DFT results

Task: estimate the a collision-limit estimate on ωB97M(2)//PBE0-D3(BJ) result for the gas-phase reaction Hf(MeCp)(NEt2)3 → Hf(MeCp)(NEt2)2 + NEt2 (remark: not checked against measurements).
Answer: common logarithm of an upper bound on the high-pressure-limit rate constant in s⁻¹ at 200 °C -20.4, common logarithm of an upper bound on the high-pressure-limit rate constant in s⁻¹ at 300 °C -13.1 and common logarithm of an upper bound on the high-pressure-limit rate constant in s⁻¹ at 400 °C -8.1